r2SCAN on HSE06 geometries gives a Fe-on-Al substitution in corundum (Al₂O₃) (charge +1, spin 1, about C1 symmetry, nucleus: Fe with 6 O at 1.84 to 1.92 Å, part of the defect and with the most spin) (remark: transition-metal guests' couplings missed their lab check; the orbital term is left out, and may be large) an isotropic ⁵⁷Fe hyperfine coupling a of -12.4 MHz and an axial ⁵⁷Fe hyperfine coupling b (A∥ = a + 2b) of 11.2 MHz.

PBEsol on rescaled r2SCAN geometries gives a freestanding 0.61 nm thick membrane with (100) surface orientation, made of Al₃Sc intermetallic in Pm3̄m, cubic (3 atomic layers, symmetric Al termination) (remark: not checked against measurements) an excess energy over the bulk crystal (0 K, surplus atoms referred to Al metal) of 0.489 eV/atom and an excess energy per nominal surface area (0 K, surplus atoms referred to Al metal) of 1.42 J/m².

transition-state theory on r2SCAN+rVV10 gives the reaction O-H* + MoCl5 → O-MoCl4* + HCl at a full inhibitor layer of 2,2,6,6-tetramethyl-3,5-heptanedione (enol) (bound by Hthd + OH* → C11H19O2* + H2O; 1.4 per nm²), less one molecule per cell, on amorphous SiO₂ with 4.1 OH/nm² (A = 1.45 nm², P = 10 Pa) (remark: not checked against measurements; from a constrained structure, not a true saddle; one patch of a glass that a learned potential made; the products lie above the transition state; the slab has a lower form; with estimated vibrations) a log10 of the net rate per site in s⁻¹, ignoring competing reactions (250 °C) of 4.1, a log10 of the net rate per site in s⁻¹, ignoring competing reactions (400 °C) of 3.9 and a log10 of the net rate per site in s⁻¹, ignoring competing reactions (550 °C) of 3.6.

r²SCAN predicts that an O atom (bonded to 3 In and 1 Ga; 3.64 Å from the defect) at an O vacancy (charge 0; the missing O was bonded to 2 In and 2 Ga; nearest metals In at 1.9 Å, Ga at 2.2 Å, In at 2.3 Å, Ga at 2.4 Å and In at 2.9 Å) in In-Ga-Zn oxide (amorphous, 3:2:1 metal atomic ratio) (remark: such values missed their lab check; a learned potential made the glass; the sign means little, as η is near 1) has a quadrupole coupling C_Q of ¹⁷O of 3.18 MHz and a field-gradient asymmetry η of 1.

r²SCAN gives an O atom (bonded to 3 In and 1 Zn; 3.13 Å from the defect) at an O vacancy holding one H (charge -1; as H on metal; the missing O was bonded to 1 In and 2 Ga; nearest metals Ga at 1.5 Å, Ga at 1.7 Å, In at 2.7 Å, Zn at 3.1 Å and In at 3.5 Å) in In-Ga-Zn oxide (amorphous, 1:3:2 metal atomic ratio) (remark: not checked against measurements; a learned potential made the glass; metals trap two of the electrons, and in HSE06 such forms are almost never as stable as charge +1; without the cell's charged background, about 0.2 eV higher per unit of positive charge; with the core hole its sign may differ) an initial-state O 1s binding-energy shift (relative to its element's mean in the defect-free film) of -0.49 eV and an initial-state O 1s binding-energy shift (relative to the same atom without the defect) of -0.38 eV.

one-shot HSE06 on r2SCAN+rVV10 orbitals and geometries predicts that an antipolar o-ZrO₂ (100) film (Pbca, freestanding, 6 cation layers thick) (hkl in the 10.1 × 5.3 × 5.1 Å cell setting, O → 2 F substitution at a coverage of 1 per 27 Å² on each surface) (remark: not checked against measurements; the k-mesh can miss a band edge) has an ionisation energy (mean of both faces) of 9.74 eV, an electron affinity (mean of both faces) of 4.11 eV and a calculated band gap (counting any surface states) of 5.6 eV.

PBEsol gives tetragonal (P42/nmc) Hf0.5Zr0.5O2 with Ce on 6.25% of the cation sites (stress-free, one quasi-random Hf15Zr15Ce2O64 cell) (remark: the same calculation in r2SCAN+rVV10 missed its lab check; functionals disagree widely) a mean static permittivity (at fixed strain) of 60.6, a lowest principal static permittivity (at fixed strain) of 20.6, a middle principal static permittivity (at fixed strain) of 76.7 and a highest principal static permittivity (at fixed strain) of 84.4.

DD-PBE0 gives F on O's site in amorphous In-Ga-Zn oxide (In:Ga:Zn = 2:1:1) (at an O site originally bonded to Zn at 1.91 Å, Zn at 1.95 Å, In at 2.18 Å, In at 2.28 Å) (remark: a learned potential made the glass; not checked against measurements; one site in one model) a reaction energy of filling the O vacancy (negative if favourable) (from ½F2, charge 0 when empty and +1 when filled, Fermi level at the conduction band minimum) of -4.48 eV and a reaction energy of filling the O vacancy (negative if favourable) (from ½F2, charge +2 when empty and +1 when filled, Fermi level at the conduction band minimum) of -4.95 eV.

r2SCAN+rVV10 gives one H2 molecule in borosilicate glass with four B to 15 Si (modelled as Si30B8O72) (at one cell's bottleneck, in a ring of 7 Si, 3 B and 10 O atoms, centred 2.49 Å from the nearest atom of the undisturbed glass, closest contact H to O 2.40 Å, at the transition state) (remark: the glass is a bond-switching model; one of the path's saddles is unconfirmed, so the barrier may be too low) a Bader charge of the molecule of 0.01 e, a bond length in the molecule of 0.742 Å, a largest displacement of an atom of the glass of 0.17 Å and a strain energy of the glass of 0.04 eV.

ωB97X-D3(BJ) gives gaseous W(CO)3(N2) (name: tricarbonyl(dinitrogen)tungsten) a zero-point energy of 0.911 eV.

r²SCAN predicts that a Ga atom (bonded to 4 O at 1.82 to 1.89 Å) in reduced-density amorphous InGaZnO₄ (ρ = 5.53 g cm⁻³) (defect-free quenched configuration #5) (remark: such values missed their lab check; a learned potential made the glass) has a quadrupole coupling C_Q of ⁷¹Ga of 14.5 MHz and a field-gradient asymmetry η of 0.52.

r2SCAN+rVV10 predicts that wurtzite Al₀.₇₅Sc₀.₂₅N with Zn on 6.25% of the cation sites and compensating vacancies on 2.08% of the N sites (unstressed, disorder represented by a single Al₃₃Sc₁₂Zn₃N₄₇ quasirandom cell) (remark: not checked against measurements) has a lattice constant a of 3.235 Å and a lattice constant c of 5.033 Å.